DFT results

With PBEsol, harmonic, we obtain for Gd2Cu5Ga12 (I4/mmm) a lowest non-acoustic phonon frequency at Γ using the PBEsol functional (negative values denote imaginary modes) of 28 cm⁻¹, a GGA-PBEsol frequency of the top Gamma-point phonon excluding the LO shift of 274 cm⁻¹, a PBEsol-calculated frequency of the lowest-lying cell-doubling phonon (negative for an unstable mode) of 15 cm⁻¹, a largest imaginary phonon frequency from PBEsol (shown as negative, 0 if none) of 0 cm⁻¹, a maximum lattice vibrational frequency at the PBEsol level of 282 cm⁻¹ and a PBEsol mean phonon frequency ⟨ω⟩ of 145 cm⁻¹. Calculations on orthorhombic zirconium diselenide (Pnnm) with GGA-PBE yield a net magnetic moment μ of 0.00 μB per atom. With r²SCAN, we obtain for Na2GeP2 (Ibam) (remark: the crystal is unstable) an energy released on O2 uptake of 8.76 eV per molecule. With r²SCAN, we obtain for trigonal C1 Mg2 Ti2 (P-3m1) (spin polarization neglected) a formation energy of -0.45 eV per atom.